DFT results

Formula; Symmetry; System; Theory; Remark; Result
monoclinic hafnium oxide; P2_1/c; silicon-carbon pair (SiHf–CO), charge +3, spin 1/2, on the O site with 3 Hf at a mean 2.08 Å, about C1 symmetry, nucleus: O with 1 C at 1.38 Å and 2 Hf at 2.12 to 2.19 Å, 1.38 Å from the atom with the most spin; PBEsol on HSE06 geometries; -; "isotropic hyperfine parameter a for ¹⁷O -10.5 MHz; ¹⁷O axial hyperfine parameter b with A∥ = a + 2b -13.2 MHz; ¹⁷O C_Q -7.13 MHz; integrated spin magnetization in the atom's Voronoi volume 0.085 electrons"
corundum (alumina); -; vacancy-silicon pair (VO–SiAl), charge 0, spin 1/2, about C1 symmetry, nucleus: O with 3 Al at 1.81 to 1.90 Å, 2.2 Å from the atom with the most spin; r2SCAN on HSE06 geometries; "this charge is never the stable one; in a test radical the isotropic part was over 25% off the all-electron value"; "isotropic hyperfine parameter a for ¹⁷O -51.2 MHz; ¹⁷O axial hyperfine parameter b with A∥ = a + 2b -6.80 MHz"
low quartz (silica); -; vacant oxygen site (VO), charge +1, spin 1/2, about C1 symmetry, nucleus: O with 2 Si at 1.61 to 1.62 Å, 3.47 Å from the atom with the most spin; DD-PBE0 on HSE06 geometries; this charge is never the stable one; "isotropic hyperfine parameter a for ¹⁷O -2.41 MHz; ¹⁷O axial hyperfine parameter b with A∥ = a + 2b -0.33 MHz; ¹⁷O C_Q -5.49 MHz; integrated spin magnetization in the atom's Voronoi volume 0.001 electrons"
monoclinic gallium oxide; -; iron incorporated on the gallium sublattice (FeGa), charge 0, spin 5/2, on the Ga site with 6 O at a mean 2.00 Å, about Cs symmetry, nucleus: O with 3 Ga at 1.86 to 2.07 Å and 1 Fe at 2.05 Å, 2.05 Å from the atom with the most spin; DD-PBE0 on HSE06 geometries; -; "isotropic hyperfine parameter a for ¹⁷O -9.97 MHz; ¹⁷O axial hyperfine parameter b with A∥ = a + 2b -2.91 MHz; ¹⁷O C_Q -2.70 MHz; integrated spin magnetization in the atom's Voronoi volume 0.085 electrons"
monoclinic ZrO2; P21/c; interstitial O next to interstitial O, charge +1, spin 1/2, about C1 symmetry, nucleus: O with 1 O at 1.36 Å and 3 Zr at 2.20 to 2.39 Å, 1.36 Å from the atom with the most spin; PBEsol on HSE06 geometries; -; "isotropic hyperfine parameter a for ¹⁷O -9.20 MHz; ¹⁷O axial hyperfine parameter b with A∥ = a + 2b -29.4 MHz; ¹⁷O C_Q -14.2 MHz; integrated spin magnetization in the atom's Voronoi volume 0.161 electrons"
alpha-quartz germanium dioxide; P3_121; vacant oxygen site (VO), charge +1, spin 1/2, about C1 symmetry, nucleus: O with 2 Ge at 1.74 Å, 4.43 Å from the atom with the most spin; PBEsol on HSE06 geometries; this charge is never the stable one; "isotropic hyperfine parameter a for ¹⁷O -11.0 MHz; ¹⁷O axial hyperfine parameter b with A∥ = a + 2b -1.29 MHz; ¹⁷O C_Q -7.48 MHz; integrated spin magnetization in the atom's Voronoi volume 0.009 electrons"
InGaZnO4; P2/m; Ga on Zn's site next to interstitial O, Ga and Zn ordered in rows, charge 0, spin 1/2, about C1 symmetry, nucleus: O with 2 Ga at 1.81 to 1.91 Å and 1 Zn at 2.13 Å, 2.09 Å from the atom with the most spin; DD-PBE0 on HSE06 geometries; this charge is never the stable one; "isotropic hyperfine parameter a for ¹⁷O -87.7 MHz; ¹⁷O axial hyperfine parameter b with A∥ = a + 2b -64.7 MHz; ¹⁷O C_Q -4.93 MHz; integrated spin magnetization in the atom's Voronoi volume 0.388 electrons"
rutile TiO2; P42/mnm; vacancy of Ti, charge -1, spin 1/2, about C1 symmetry, nucleus: O with 3 Ti at 1.95 to 1.97 Å, 3.45 Å from the atom with the most spin; DFT-HSE06; "this charge is never the stable one; the state is in doubt"; "isotropic hyperfine parameter a for ¹⁷O -5.54 MHz; ¹⁷O axial hyperfine parameter b with A∥ = a + 2b -3.10 MHz; ¹⁷O C_Q 1.85 MHz; η_Q 0.63; integrated spin magnetization in the atom's Voronoi volume 0.017 electrons; s-projected spin magnetization within the atom's PAW sphere 0.001 electrons"